Calculated properties

SnNaP in #186, at 600 K
functional: r²SCAN+rVV10
lattice contribution to the thermal conductivity parallel to a: 2.3 W m-1 K-1
κL along b: 2.3 W m-1 K-1
c-axis phonon thermal conductivity kph: 0.77 W m-1 K-1

Nd₂SiO₄Se in #57, at 300 K
functional: DFT-r2SCAN
lattice contribution to the thermal conductivity parallel to a: 2.3 W m-1 K-1
κL along b: 3.2 W m-1 K-1
c-axis phonon thermal conductivity kph: 2.1 W m-1 K-1

CuY₃SiSe₇ in #173, at 600 K
functional: DFT-r2SCAN
lattice contribution to the thermal conductivity parallel to a: 0.83 W m-1 K-1
κL along b: 0.83 W m-1 K-1
c-axis phonon thermal conductivity kph: 0.83 W m-1 K-1

BaNaP in #189, at 300 K
functional: r²SCAN+rVV10
lattice contribution to the thermal conductivity parallel to a: 2.0 W m-1 K-1
κL along b: 2.0 W m-1 K-1
c-axis phonon thermal conductivity kph: 2.8 W m-1 K-1